Formula, Symmetry, Case, Method, Remark, Result
hexagonal ZrPtGe, P6₃mc, -, DFT-r2SCAN, -, formation energy -1.04 eV per atom
trigonal RbMgRhCl₆, P312, "(112̄0) slab, film thickness 9.4 Å", DFT-HSE06, -, calculated band gap 2.56 eV
orthorhombic TaMo₂BC, Pmc2₁, -, DFT-r2SCAN, -, density of states within about 0.4 eV of the Fermi level 0.485 states/eV per atom
monoclinic RuCl₂Br, Cc, "neutral point defect v_{Cl} (site 1 of 2), 32-atom host supercell", DFT-r2SCAN, -, density of states within about 0.4 eV of the Fermi level 0.629 states/eV per atom
argutite (GeO₂), -, "(100) slab, film thickness 8.9 Å", MACE-MPA-0 (machine-learned potential), -, surface energy 0.90 J/m²
monoclinic Au₃InGaSb, P2₁/m, "(100) slab, film thickness 7.7 Å", rev-vdW-DF2, doubtful, density of states within about 0.2 eV of the Fermi level 0.353 states/eV per atom
LiAgAl2S4, I-4, "As substituting for S, 1 in 16", DFT-r2SCAN, -, substitution energy 2.72 eV
tetragonal TiCoPtGa, I4̄m2, "(100) slab, film thickness 3.9 Å", DFT-HSE06, -, work function 4.29 eV
CuPdBiSe3, P212121, "(010) surface, 4.0 Å film", PET-MAD-S 1.6 (machine-learned potential), -, surface energy 0.51 J/m²
La3Al2O7, I4/mmm, "Sn substituting for Al, 1 in 8", DFT-r2SCAN, -, substitution energy 6.96 eV
monoclinic PtAgO₂, P2/m, "(001) slab, film thickness 8.4 Å", DFT-PBEsol, -, work function 5.63 eV
zircon ScVO₄, -, "point defect Fe_{V}, 25% Fe-doped", PBEsol+SOC, -, "net spin moment of the cell 2.999 μB; largest spin moment on one atom 2.075 μB; largest orbital moment on one atom, in size 0.017 μB"
La2Zn4GaAl3, P-4m2, "neutral La vacancy, 30-atom cell", DFT-r2SCAN, -, mean outward shift of the defect site's first shell of neighbours -0.005 Å; largest shift of a host atom 0.106 Å
Y2CuTe, P21/m, "Co substituting for Cu, 1 in 8", DFT-r2SCAN, -, density of states within about 0.4 eV of the Fermi level 0.619 states/eV per atom
FeBi2SnO6, P21/c, "(010) surface, 9.0 Å film", HSE12s, -, calculated band gap 3.27 eV
monoclinic SnSTe, P2₁/c, -, MS0, -, calculated band gap 1.32 eV
hexagonal Sc₅Si₃, P6₃/mcm, "point defect Mg_{Sc} (15-fold site), substituted fraction x = 1/20", DFT-HSE06, -, substitution energy 1.22 eV
In2CdGeSe4, I-42m, -, rMS-RPBEl, -, volume 28.4 Å³ per atom
tetragonal BeCdPb₂As₄, I4̄2m, -, DFT-r2SCAN, -, volume 26.5 Å³ per atom
Mn₂ZnC, -, "(112̄0)-oriented film, film thickness ~8 Å, plane indexed on the ordered lattice, Cu replacing the outermost Mn atoms", DFT-r2SCAN, doubtful, work function 4.56 eV
monoclinic HfZr₂N₂O₃, Cm, -, DFT (LDA), -, calculated widest gap near the Fermi level 2.717 eV; calculated gap between filled and empty levels 2.717 eV
monoclinic Ca₂AgCu₂, C2/c, "(010) slab, film thickness 5.6 Å", DFT-r2SCAN, -, work function 3.06 eV
matlockite-type CaHCl, -, "point defect Na_{Ca}, substituted fraction x = 1/8", DFT-r2SCAN, -, lattice constant a 3.772 Å; lattice constant c 7.127 Å; mean distance from the doped site to its 4 nearest neighbours 2.451 Å; change in volume per atom 1.254 %
hexagonal MgLaPd, P6̄2m, "(101̄0) slab, film thickness 6.6 Å", DFT-r2SCAN, -, surface energy 1.04 J/m²